Computed values

A vacancy on the O sublattice (V_{O}) in baddeleyite (zirconium oxide) (charge +2, on the O site with 3 Zr at 2.05 to 2.16 Å, atom: Zr with 6 O at 2.04 to 2.22 Å, 2.3 Å from the defect) was studied in DFT (r2SCAN), where its Bader charge of Zr (ground state) equals 2.61 e and its change in the Bader charge of Zr (from the perfect crystal) equals -0.05 e.